Within r2SCAN+rVV10, Al2SbAs (I-42d) is found to have a largest eigenvalue of κ_lat (r2SCAN, phonon BTE, T = 300 K) of 42.50 W/m-K. Within r2SCAN+rVV10, TaSb₃O₇ (P1) is found to have a calculated VBM–CBM gap of 2.66 eV. Within r2SCAN+U with independent particles and r2SCAN+U's gap, at long wavelengths, MoScO₄ (Pbcn) is found to have an independent-particle birefringence Δn in the long-wavelength limit of 0.160 and a n(0) (IPA) of 2.60. Within DFT-r2SCAN, In₃PS₃ (Pmn2₁) is found to have a G-modulus of 14 GPa and a Young's modulus (Y) of 37 GPa.